First-principles data

Q: What does r²SCAN ΔSCF on HSE06 geometries give for a Hf atom (bonded to 5 O at 1.90 to 2.23 Å and 1 Ga at 2.96 Å; 1.9 Å from the defect's centre; 1.9 Å into the amorphous HfO2 from the interface at the Ga face (0001) of GaN) at an O vacancy (charge 0; 2.5 Å into the amorphous HfO2 from the interface at the Ga face (0001) of GaN) in a stack of HfO2 on GaN(0001) (remark: atoms' shifts narrowly missed their lab check; one small model of the interface; atoms move off their sites; the frozen core made Hf's shifts 21% too large in test molecules)?
A: The Hf 4f core-level shift relative to the same atom in the defect-free structure is -0.30 eV.